First-principles data

At the PET-MAD-S 1.6 (machine-learned potential) level, Ta4 Ti3 (#191) (remark: doubtful: the cell is unstable against strain in DFT) shows a bulk modulus of 139 GPa.

According to HSE06, ZrTe3Se (Ama2) has a bulk modulus of 32 GPa.

According to MACE-MPA-0 (machine-learned potential), AlNbCN (C2/m) has a bulk modulus of 246 GPa.

At the PET-OMat-S (machine-learned potential) level, Hf2 Mn3 Ru1 (#166) shows a bulk modulus of 156 GPa.

According to PET-OMat-S (machine-learned potential), BAl3AsSb3 (P3m1) has a bulk modulus of 54 GPa.

According to HSE06, LaMnSi2 (Cmcm) (remark: doubtful) has a bulk modulus of 86 GPa.

At the MACE-MPA-0+D3(BJ) (machine-learned potential) level, Au1 La2 Li1 O2 Te2 (#115) (in the LiLa2AuO2Se2 lattice) shows a bulk modulus of 110 GPa.

At the r2SCAN level, Sc3Cu2Hg (P4/mmm) shows a bulk modulus of 93 GPa.

According to PBEsol, Fe1 Mn5 (#65) (remark: doubtful: the run may have ended in a false, metastable or unconverged electronic or spin state) has a bulk modulus of 200 GPa.

According to PET-OMat-S (machine-learned potential), BaSnO3 (barium stannate) (#221) (P = 12 GPa) has a bulk modulus of 189 GPa. Experiment gives BaSnO3 (cubic, Pm-3m) at ambient pressure a bulk modulus of 146 GPa (ceramic).

According to PET-OMat-S (machine-learned potential), Bi1 O6 Sb1 Zn2 (#148) has a bulk modulus of 131 GPa.

According to vdW-DF-cx, O1 Zr2 (#164) has a bulk modulus of 173 GPa.

At the SevenNet-l3i5 (machine-learned potential) level, Co1 Ni2 Ta1 (#139) shows a bulk modulus of 200 GPa.

According to MACE-MPA-0 (machine-learned potential), Mg4Hg4TeSSe6 (Cm) has a bulk modulus of 39 GPa.

At the HSE06 level, LaGeNbO6 (P-31c) shows a bulk modulus of 155 GPa.

At the SevenNet-0 (machine-learned potential) level, Ti3Ru2NiGa2Al (Amm2) shows a bulk modulus of 151 GPa.